Simulation summary

According to VASP (PBEsol with hybrid band edges), 10^17.2 cm⁻³ Zn-doped CuInSe$_2$ from growth at 850 °C, Cu share 1 and anion share 1 (remark: in holes, at the solubility limit) has a doping limit in cm⁻³ (log10) of 15.11.
At the DFT code (r²SCAN) level, a crystal of germanium grown at 750 °C with gallium impurities at a density of 10^19.75 cm⁻³ (remark: in holes, at the solubility limit) shows a doping limit in cm⁻³ (log10) of 20.85.
According to our DFT code (r²SCAN), ZnTe with 10^16.8 copper dopant atoms per cubic centimetre, synthesized at 600 °C with the anion share set to 0.98 (remark: in holes, at the solubility limit) has a doping limit in cm⁻³ (log10) of 20.26.
According to our DFT code (r²SCAN), MoSe$_2$ doped to 10^20.7 cm⁻³ with niobium, grown at 1100 °C in 10^−4 bar of hydrogen with the anion chemical potential a fraction 0.88 of the way from the anion-poor to the anion-rich limit, and subsequently annealed at 675 °C (remark: in holes, at the solubility limit) has a doping limit in cm⁻³ (log10) of 20.88.
According to VASP (PBEsol with hybrid band edges), GaSe with 10^16.65 zinc dopant atoms per cubic centimetre, synthesized at 600 °C with the anion share set to 0.8 (remark: in holes, at the solubility limit) has a doping limit in cm⁻³ (log10) of 15.26.
At the DFT code (r²SCAN) level, WS$_2$ with 10^20.61 niobium dopant atoms per cubic centimetre, synthesized at 1100 °C with the anion share set to 0.8 (remark: in holes, at the solubility limit) shows a doping limit in cm⁻³ (log10) of 20.87.
According to our DFT code (r²SCAN), InP with 10^16.5 beryllium dopant atoms per cubic centimetre, synthesized at 1000 °C with the anion share set to 0.88 (remark: in holes, at the solubility limit) has a doping limit in cm⁻³ (log10) of 18.12.
According to our DFT code (r²SCAN), aluminum-doped 4H-SiC with a doping concentration of 10^20.4 cm⁻³, annealed at 1200 °C after growth at 2200 °C, an anion share of 1 and a hydrogen pressure of 10^−1 bar (remark: hydrogen from H2 or its compound with the anion, whichever gives it the lower chemical potential; in holes, at the solubility limit) has a doping limit in cm⁻³ (log10) of 20.65.